Computed values

Compound & System & Method & Remark & Favoured charge state with the Fermi energy at the 4H-SiC VBM [e] & Stable charge state at the CBM of 4H-SiC [e] \\
\hline
O vacancy near where SiO2 meets the (1-100) face of 4H-SiC & 1.2 Å from interface 2 in a-SiO2, coordinated by 2 Si & HISS & one site in one model; shallow levels aren't counted; the defect moves or rebonds away from this site & 2 & -2 \\